First-principles data

According to one-shot HSE06 on r²SCAN+rVV10 orbitals and geometries, an unsupported (001) slab of rutile GeO$_{2}$ (space group P42/mnm) containing 10 cation layers (2×2 lateral supercell (A = 78 Å²), top and bottom surfaces each carrying 4 H$_{2}$O) (remark: not checked against measurements) has an energy relative to the bulk rutile (P42/mnm) phase and free H2O at 0 K of 120.8 meV per cation.